According to r2SCAN+rVV10, the neutral v$_{\mathrm{In}}$ defect in defect chalcopyrite HgIn$_2$Se$_4$ has a vacancy-induced change in total magnetic moment of 1 μ_B.
According to r2SCAN meta-GGA, a dilute F solute in Ti2GaC MAX phase (P63/mmc) has a solution energy of F on the C site of -3.17 eV, a solution energy of F on the C site at saturation of 1.57 eV and a ΔV per F-for-C substitution of -1.0 Å³.
According to r2SCAN meta-GGA, Ba2Ni2Zn (R-3m) has a calculated bandgap energy of 0.00 eV.
At the r2SCAN meta-GGA level, the Ag$_8$Hg$_3$MnGe$_4$O$_{16}$ (010) surface (Imm2) (remark: perhaps lowered by a distortion) shows an E$_{surf}$ of 0.57 J/m^2.
At the a fit to the RPA's screening (on r2SCAN's bands) level, perovskite CaHfO$_3$ shows a screening parameter of 1.44 Å⁻¹.
According to r2SCAN meta-GGA, the La$_4$Nd$_4$O$_7$S$_4$ (010) surface (Cm) has an E$_{surf}$ of 0.89 J/m^2.
At the r2SCAN meta-GGA level, MgTiN$_2$ (Pnma) shows a volume of 11.4 Å^3/atom.
According to r2SCAN+rVV10, K$_3$NbTe$_4$ (Pnma) has a formation energy of -0.96 eV atom⁻¹.
According to r2SCAN meta-GGA, the ordered In$_{0.9375}$Al$_{0.0625}$Sb (041) surface (Cm) has an E$_{surf}$ of 0.39 J/m^2.
According to r2SCAN meta-GGA, BaCuSn2 (Cmcm) has a magnetic moment per atom of 0.00 Bohr magnetons per atom.
According to r2SCAN meta-GGA, Zr$_8$C$_4$N$_3$ (C2/m) has a crystal elongation from the Wulff construction of 1, a degree of flatness of the equilibrium particle shape of 1, an area-averaged γ of the equilibrium crystal shape (ECS) of 1.72 J/m^2, an E$_f$ of a 5 nm nanoparticle of -1.168 eV atom⁻¹ and a Wulff crystal sphericity of 0.81.
According to r2SCAN meta-GGA, Nb$_5$C$_4$N (I4/m) has a magnetic moment per atom of 0.00 Bohr magnetons per atom.
According to r2SCAN+U, monoclinic Ni$_3$(AsO$_4$)$_2$ has a bulk elastic modulus of 135 GPa.
According to r2SCAN meta-GGA, Fe$_5$Pd (Cmmm) has a volume of 12.5 Å^3/atom.
At the HSE06 hybrid DFT level, BaMgO$_2$ (P3$_1$21) shows a formation energy of -2.63 eV atom⁻¹.
According to r2SCAN meta-GGA, the NiPdSi$_2$ (120) surface (Pmc2$_1$) (spin-unpolarized) has an E$_{surf}$ of 1.54 J/m^2.
At the r2SCAN+rVV10 level, CeRhSb (Pnma) shows a mass per unit volume of 9.09 g cm⁻³, a decomposition energy (negative if stable) of -40 meV atom⁻¹, a cohesive energy E$_c$ of 5.40 eV atom⁻¹ and a total DOS at the Fermi energy of 1.03 per eV per atom.
According to r2SCAN meta-GGA, Zr$_2$Co$_3$Ge$_4$ (Cmce) (spin-unpolarized) has a mass per unit volume of 8.32 g cm⁻³, a cohesive energy E$_c$ of 5.04 eV atom⁻¹ and a total DOS at the Fermi energy of 0.547 per eV per atom.
At the band alignment (HSE06, as a correction to r2SCAN+rVV10) level, the Si$_2$BP (100) surface (I-42d) (against: Si) shows a HSE06 conduction band offset relative to silicon of 0.24 eV, a hole barrier Φ$_h$ from Si at the HSE06 level of -0.43 eV and a minimum band offset relative to silicon (HSE06) of -0.43 eV.
At the GW (G0W0@r2SCAN) level, Mg$_2$Ga$_2$Se$_3$S$_2$ (P-3m1) (start: r²SCAN) shows a calculated bandgap energy of 2.20 eV.
At the r2SCAN meta-GGA level, the (110) surface of BiThTe (P4/nmm) shows a work function Φ of 3.49 eV.
At the r2SCAN meta-GGA level, Li$_4$PtIn (P6/mmm) shows a mass per unit volume of 6.05 g cm⁻³, a decomposition energy (negative if stable) of -3 meV atom⁻¹, a cohesive energy E$_c$ of 2.86 eV atom⁻¹ and a total DOS at the Fermi energy of 0.34 per eV per atom.
According to HSE06, as a correction to r2SCAN+rVV10, the ordered Hg$_{0.2}$Cd$_{0.8}$S (11-20) surface (R3m) has an ionization energy of the lowest-energy surface (HSE06) of 6.29 eV and an E$_{vac}$ − E$_C$ (HSE06) of 4.70 eV.
At the r2SCANh level, Li$_{16}$Tl$_{15}$CuZn$_{16}$S$_{32}$ (P1) (spin-unpolarized) shows a volume of 20.9 Å^3/atom.